Computed values

monoclinic Pt4WMoSi6 (Pm), -2% biaxial strain in the (001) plane
functional: PBEsol
mean density of states in a window of roughly ±0.4 eV centred on EF: 0.212 states/eV per atom
strain energy: 15.68 meV per atom
half-trace of the in-plane stress tensor (compression negative): -8.674 GPa

monoclinic YbLaH2O4 (Pm), -2.4% biaxial strain in the (100) plane
functional: PBEsol
absorption edge at α = 10 μm⁻¹: 4.990 eV
reflectivity R(λ = 589 nm): 12.23 %
index of refraction at 589 nm: 2.075
k at 589 nm: 0.000
index of refraction at 193 nm: 2.405
k at 193 nm: 0.879

rhombohedral InAlMgGeO6 (R3)
functional: HSE06
volume: 10.1 Å³ per atom

trigonal ZrSrSeO6 (P312)
functional: HSE06
ρ: 4.681 g/cm³
mean nearest-neighbour (NN) spacing: 1.914 Å
a: 5.240 Å
c-axis length: 5.279 Å
average nearest-neighbor distance at the 6-coordinate Se site: 1.797 Å

C12H9NOS2 (P21/c), at 1 GPa
functional: HSE06+D3(BJ)
calculated minimum direct band gap: 3.464 eV
hole effective mass (harmonic mean over directions): 1.580 m_0

tetragonal Pt2CoMo (P4/mmm)
functional: LDA
net magnetic moment μ: 0.16 μB per atom

FeBi3O7 (C2221)
functional: rMS-RPBEl
remark: not the ground state
net magnetic moment μ: 0.27 μB per atom

BiCrCl6 (C2)
functional: MGGAC
calculated bandgap energy: 2.42 eV